First-principles data

* two WSSe layers sliding from AbA BcB to AbA CaC stacking, the top one Se-W-S and the bottom one S-W-Se from below, P_⊥ = 8 GPa, sites bottom → top, anions uppercase: rev-vdW-DF2 (remark: not checked against measurements; sensitive to the choice of valence shells) energy per unit length of a shear soliton (FK model) 1.882 eV/nm, γ_DW (tensile, Frenkel-Kontorova) 2.962 eV/nm, tensile soliton width (Frenkel-Kontorova model) 3.34 nm
* a parallel bilayer of WSi2N4 sliding from AbBcBbA BcCaCcB to AbBcBbA CaAbAaC stacking, at -2% biaxial strain, sites lettered from the bottom, anions in capitals: optB86b-vdW (remark: not checked against measurements) energy per unit length of a shear soliton (FK model) 1.507 eV/nm, γ_DW (tensile, Frenkel-Kontorova) 2.566 eV/nm, tensile soliton width (Frenkel-Kontorova model) 13.68 nm
* bilayer of BiTeI (Te-Bi-I from the bottom) on BiTeI (I-Bi-Te from the bottom) sliding from AcB CaB to AcB AbC stacking, stacking sequence read from the bottom up, capital letters denote anions: r2SCAN+rVV10 (remark: not checked against measurements) energy per unit length of a shear soliton (FK model) 0.561 eV/nm, γ_DW (tensile, Frenkel-Kontorova) 0.936 eV/nm, tensile soliton width (Frenkel-Kontorova model) 4.47 nm
* two MoSSe layers sliding from AbA BcB to AbA CaC stacking, the top one S-Mo-Se and the bottom one Se-Mo-S from below, under -4% biaxial strain, stacking listed bottom to top, anions in uppercase: DFT (LDA) (remark: not checked against measurements) energy per unit length of a shear soliton (FK model) 1.202 eV/nm, γ_DW (tensile, Frenkel-Kontorova) 1.899 eV/nm, tensile soliton width (Frenkel-Kontorova model) 6.33 nm
* parallel GaS bilayer along the AbbA BccB → AbbA CaaC sliding path, P_⊥ = 1 GPa, sites bottom → top, anions uppercase: r2SCAN+rVV10 (remark: not checked against measurements) energy per unit length of a shear soliton (FK model) 0.899 eV/nm, γ_DW (tensile, Frenkel-Kontorova) 1.454 eV/nm, tensile soliton width (Frenkel-Kontorova model) 5.90 nm
* α-In2Se3-structured Al2Te3 bilayer, face to face through the fourfold sides, AcBbA BcCaB → AcBbA CaAbC sliding, stacking sequence read from the bottom up, capital letters denote anions: r2SCAN+rVV10 (remark: not checked against measurements) energy per unit length of a shear soliton (FK model) 0.708 eV/nm, γ_DW (tensile, Frenkel-Kontorova) 1.229 eV/nm, tensile soliton width (Frenkel-Kontorova model) 7.90 nm